Simulation summary

When the (100) face of tetragonal Ni2Cu2Zn3Sn in P-4m2, tetragonal is calculated with r2SCAN (remark: on the NiCuZn2 side of (100), next to Ni), the ΔE‡_diss(H2*, r²SCAN) is 0.09 eV and the TS energy for H2 bond scission calculated with the r2SCAN meta-GGA is -0.24 eV.

When the (01-18) face of rhombohedral Dy2Mg2NiCuBi4 in R3m, rhombohedral is calculated with r2SCAN (remark: on the second side of (01−18), next to Ni), the ΔE‡_diss(H2*, r²SCAN) is 0.03 eV.